Compound & Symmetry & Case & Method & Remark & ΔEf [eV] \\
\hline
GeS & - & neutral germanium vacancy (VGe) in a sheet, germanium-rich, 32 atoms/cell & LDA & doubtful: it includes the strain energy of another functional's geometry & 2.25 \\
Pd₃Cu₅ & Cmmm, No. 65 & neutral copper vacancy (VCu) (site 3 of 3), palladium-rich, 32 atoms/cell & WC & doubtful: it includes the strain energy of another functional's geometry & 1.46 \\
In4Al3P2As5 & Cm & neutral Al vacancy (next to 1 As and 3 P), 56-atom cell, from the pure elements & SOGGA & - & 3.15 \\
AuAl7 & Fm-3m & neutral Au vacancy, 64-atom cell, Au-rich & r2SCAN & doubtful & 1.49 \\
MgCu₉In₂ & C2/m, No. 12 & neutral carbon interstitial defect (Cᵢ), vs. pure elements, 36 atoms/cell & r2SCAN & - & 2.31 \\
SrTa₃O₆ & R3m, No. 160 & neutral tantalum vacancy (VTa), vs. pure elements, 50 atoms/cell & r2SCAN+SOC & - & -0.62 \\
Ga₆Al₂N₅As₃ & P1, No. 1 & neutral antisite gallium on the arsenic sublattice (GaAs) (site 2 of 3), vs. pure elements, 32 atoms/cell & r2SCAN & - & 1.54 \\
CdZn₃S₂Se₂ & P4̄m2, No. 115 & neutral zinc vacancy (VZn) (next to 4 Se), vs. pure elements, 32 atoms/cell & r2SCAN+rVV10+SOC & doubtful: it includes the strain energy of another functional's geometry & 3.84 \\
Zn2GeSiN4 & Pm & neutral Si-on-Ge antisite, 32-atom cell, from the pure elements & MACE-MPA-0 (machine-learned potential) & - & -2.26 \\
NiCu₂ & P3̄m1, No. 164 & neutral antisite copper on the nickel sublattice (CuNi), copper-rich, 27 atoms/cell & PET-OMat-S (machine-learned potential) & - & 0.01 \\
La₅YAs₆ & C2/m, No. 12 & neutral interstitial yttrium (Yᵢ), vs. pure elements, 36 atoms/cell & r2SCAN & - & 2.39 \\
Cd₅HgS₄Te₂ & P1, No. 1 & neutral tellurium vacancy (VTe) (next to 3 Cd and 1 Hg), vs. pure elements, 24 atoms/cell & PET-OMAD-S (machine-learned potential) & - & 1.42 \\